First-principles data

r2SCAN meta-GGA run on amorphous InGaZnO4 of low density (5.53 g/cm³), O atom (neighbours Ga at 1.86 Å (which has 4 O), Zn at 2.01 Å (3 O), Zn at 2.04 Å (4 O), In at 2.56 Å (6 O); 2.45 Å from the defect) at an O vacancy (charge +2; the missing O was bonded to 2 Ga and 2 Zn; nearest metals Zn at 2.1 Å, Ga at 2.3 Å, Ga at 2.4 Å, Zn at 2.4 Å and Ga at 2.9 Å) (remark: such values missed their lab check; a learned potential made the glass) finished: quadrupole coupling C_Q of ¹⁷O = 4.78 MHz, field-gradient asymmetry η = 0.47